DFT results

[PBE0-D3(BJ)] gaseous [ScMe3]2: shortest centre–ligand Sc–C bond length = 2.180 angstrom, max. Sc-C bond length (central atom to ligand) = 2.353 angstrom, IAO atomic charge at the Sc center = 1.38 e, Bader charge of the central Sc atom = 1.91 e, internuclear distance between the central atoms = 3.077 angstrom